Computed values

Crystal & Space group & Theory & Phonon contribution to the resistivity at T = 300 K along the best-conducting axis [micro-ohm cm] \\
\hline
intermetallic WRh3 & P6_3/mmc & r2SCAN meta-GGA & 19.03 \\